Computed values

According to MS2, zinc-blende BeSe (+1% strain applied along the [110] axis) has a calculated min. direct gap of 5.106 eV. Experiment gives unstrained BeSe (zincblende, F-43m) a smallest direct gap of 5.5 eV (direct gap at zone centre).
At the DFT (LDA) level, Pb$_8$SeTe$_7$ (space group C2/m, No. 12) (remark: doubtful) shows a CBM effective mass of 0.12 m_0.
According to DFT (PBEsol), Sr$_2$TaSnO$_6$ (space group P4/mmm, No. 123) (under 5 GPa) has a volume of 13 Å³/atom.
According to GFN1-xTB (tight binding), 3C-SiC (space group F-43m) has a B$_0$ of 205 GPa. When it is measured, the bulk modulus is 220 GPa (β).